| crystal | symmetry | functional | Fe 3d orbital occupancy per atom | occupied Fe 3d band center relative to the Fermi level [eV] | Rh 4d orbital occupancy per atom | occupied Rh 4d band center relative to the Fermi level [eV] |
|---|---|---|---|---|---|---|
| Fe2Rh | P-3m1 | r2SCAN | 6.6 | -3.16 | 8.4 | -3.24 |